Simulation summary

kotulskite (PdTe) (P63/mmc), Pd migration by the interstitial mechanism, path: the easiest | r²SCAN on a learned potential's paths | migration barrier 0.35 eV
tetragonal silver gallium sulfide(110) slab, terminated by S over AgGa, from the bulk band edges | r2SCAN meta-GGA | electron affinity 4.49 eV
tetragonal ordered Mg0.5Cd0.25Zn0.25Se (I-42m, #121), point defect F_Se, in the growth that favours it most | r²SCAN+rVV10 with HSE06 band edges | formation energy with Fermi level in mid gap 1.18 eV
tetragonal KLi2AsSe4 (I-42m, #121), point defect V_Se | r²SCAN+rVV10 with HSE06 band edges (remark: further charges may be stable) | unpaired electrons (charge +1) 1 | unpaired electrons (charge 0) 0.00
YBiO4 (P2/c), Cl on O's site, site 4g at 0.24 0.06 0.57, in equilibrium with the phases into which the crystal would decompose | r²SCAN with HSE06 band edges | formation energy with Fermi level in mid gap 2.39 eV
tetragonal K2UO4 (potassium uranate) (I4/mmm, #139), point defect F_O, site 4e at 0 0 0.15 | r²SCAN with HSE06 band edges | emission width at 300 K (hole capture at charge 0) 0.69 eV
cubic Ba2DySbO6 (Fm-3m, #225), point defect Mg_Dy | r²SCAN with HSE06 band edges | zero phonon line (electron capture at charge 0) 4.79 eV | relaxation energy (electron capture at charge 0) 1.03 eV | mean phonon energy (electron capture at charge 0) 50 meV | lower bound on the Huang Rhys factor (electron capture at charge 0) 20.7 | classical barrier to nonradiative capture (electron capture at charge 0) 3.42 eV | emission peak if radiative (electron capture at charge 0) 3.76 eV
orthorhombic Pr3Tl5(110) slab (Cmcm, #63), terminated by Tl over Tl and 2 Pr | r2SCAN meta-GGA | tensile surface stress averaged over directions 0.4 N/m
La1.792Y0.208O3 (Ia-3, #206), random solid solution | r2SCAN meta-GGA | energy of formation -3.69 eV per atom
triclinic C12H8CdN8S2 (P-1, #2) | HSE06 hybrid DFT | calculated layer band gap 3.60 eV
tetragonal Y3ScIn4 (P4/mmm, #123), migration of the indium interstitial, path: the easiest that leads in all three directions | r²SCAN on a learned potential's paths | migration barrier in all three directions 1.05 eV
Si (silicon), point defect Pd_Si | r2SCAN meta-GGA | transition level above valence band (+2/+1) -0.07 eV | transition level above valence band (+1/0) 0.23 eV | transition level above valence band (0/-1) 0.65 eV [observed: Si (Fd-3m): defect level above the valence band 0.14 eV (single crystal, for Pd, double donor, substitutional), defect level above the valence band 0.32 eV (for Pd, donor, defect configuration uncertain, Hall effect or DLTS), defect level above the valence band 0.34 eV (for Pd, acceptor, deep level)]
quartz-type germanium dioxide, Y_Ge-Hf_Ge pair | PBE0 (remark: Hf_Ge–Y_Ge(0) is lower with its parts further apart; the host may rearrange around Hf_Ge–Y_Ge(+1); a lower state of Hf_Ge–Y_Ge(+1) may be missing) | transition level above valence band (+1/0) 1.70 eV
BeCdSi2P4 (I-4), Cd vacancy | HSE06 hybrid DFT | transition level above valence band (-1/-2) 0.86 eV | transition level below conduction band (-1/-2) 1.20 eV
monoclinic Ni5Ge3(101) slab (C2/c, #15), terminated by NiGe over Ni3Ge | r2SCAN meta-GGA | outer atoms move out from slab middle (Ni) -0.25 Å | outer atoms move out from slab middle (Ge) 0.03 Å
monoclinic BaAuScTe3(100) slab (P2_1/m, #11), terminated by Au over Te, from the bulk band edges | r²SCAN+rVV10 | ionization potential 4.19 eV
SrZnSn(PO4)2 (P-1), Al on Zn's site | r²SCAN with HSE06 band edges | emission width at 300 K (hole capture at charge 0) 0.73 eV
hexagonal Er3CuSiS7(10-10) slab (P6_3, #173), terminated by S over S and Er | r2SCAN meta-GGA | outer atoms move out from slab middle (S) -0.01 Å
Sn2S3 (P21/m), (001) surface, ending in S over Sn, from the bulk band edges | HSE06 hybrid DFT | electron affinity 4.89 eV [observed: Sn2S3 (Pnma): electron affinity 3.56 eV (single crystal, 300 K, XPS and IPES)]
GaAl2As3 (Cc), (010) surface, ending in GaAlAs2 over Al2As2 | r2SCAN meta-GGA | outer atoms move out from slab middle (As) 0.22 Å | outer atoms move out from slab middle (Ga) -0.47 Å | outer atoms move out from slab middle (Al) -0.48 Å
monoclinic Hg2P3Cl(11-1) slab (C2/c, #15), terminated by Hg over Cl | r2SCAN meta-GGA | calculated gap at face 0.00 eV
monoclinic CoTeCl (C2/m, #12) | HSE06 hybrid DFT | calculated layer band gap 2.09 eV
MgCd7Te8 (F-43m), Cd vacancy, site 4b at 0.5 0.5 0.5, in the growth that favours it most | r²SCAN+rVV10 with HSE06 band edges (remark: further charges may be stable) | formation energy with Fermi level at valence band top (charge -2) 2.96 eV
Y0.125La0.875ScO3 (Pnma, #62), random solid solution | r2SCAN meta-GGA | energy of formation -3.83 eV per atom